The initial uptake of bis(ethylbenzene)molybdenum with no inhibitor on bare Mo(110) surface relative to amorphous Ta2O5 with 4.7 OH nm⁻² (precursor gas at 10 Pa) was studied in transition-state theory on optB88-vdW//r²SCAN+rVV10 (no better than guessing on published processes) (remark: r2SCAN+rVV10 missed its lab check on sticking probabilities; first steps on ideal surfaces, not a film's selectivity; one patch of a glass that a learned potential made; the limits are for a further step that takes 1 s or no time; the slab has a lower form; this approach missed its lab check on selectivity; uptake on Mo(110) may be too high; uptake on Ta2O5 may be too low), where its lower limit of log10 of the uptake-rate ratio Mo(110)/Ta2O5 at 150 °C equals 0.0, its lower limit of log10 of the uptake-rate ratio Mo(110)/Ta2O5 at 250 °C equals 2.8, its lower limit of log10 of the uptake-rate ratio Mo(110)/Ta2O5 at 350 °C equals 3.3, its upper limit of log10 of the uptake rate on Mo(110) over that on Ta2O5 at 150 °C equals 7.4, its upper limit of log10 of the uptake rate on Mo(110) over that on Ta2O5 at 250 °C equals 9.7 and its upper limit of log10 of the uptake rate on Mo(110) over that on Ta2O5 at 350 °C equals 11.2.